cation-codoped polar orthorhombic Hf0.5Zr0.5O2 containing Lu (6.25% of cation sites) and Ta (6.25% of cation sites) (zero stress, single Hf14Zr14Lu2Ta2O64 SQS, single domain, axis 1 ∥ long axis, axis 3 ∥ P (fluorite reference)) was studied in HSE (remark: not checked against measurements), where its elastic modulus C44 equals 93 GPa, its elastic modulus C55 equals 85 GPa and its elastic modulus C66 equals 126 GPa.